initially bare a-InGaZnO4 after replacement of 7.7 O/nm² with F (2 F per O replaced), 1.16 nm² supercell
functional: r2SCAN+rVV10
remark: a rebuilt layer, which a real surface needn't reach; from a provisional projection; one patch of a glass that a learned potential made
baseline mean ICOHP per surviving Zn–O back bond, prior to modification, surface Zn that goes on to bond 4 added F: -1.86 eV
mean ICOHP of remaining zinc–oxygen back bonds after the modification at surface Zn attached to 4 added F: -1.31 eV

hydroxylated monoclinic-phase HfO2(-111) with 2.3 terminal OH/nm² and 2.3 bridging OH/nm², after adsorbing 4.6 HF/nm², 1.31 nm² supercell
functional: r2SCAN+rVV10
remark: a rebuilt layer, which a real surface needn't reach; from a provisional projection
baseline mean ICOHP per surviving Hf–O back bond, prior to modification, surface Hf that goes on to bond 1 added F: -4.44 eV
mean ICOHP of remaining hafnium–oxygen back bonds after the modification at surface Hf attached to 1 added F: -4.50 eV

initially bare α-Al2O3(0001), after adsorbing 15.3 HF per nm², 1.37 nm² cell
functional: r2SCAN+rVV10
remark: a rebuilt layer, which a real surface needn't reach; from a provisional projection
pre-modification ⟨ICOHP(Al–O)⟩ over unbroken backbonds of outward-displaced surface Al coordinated by 3 added F: -5.75 eV
mean post-modification ICOHP of the unbroken back bonds to oxygen for a lifted surface aluminum atom bonded to 3 of the added fluorine atoms: -5.30 eV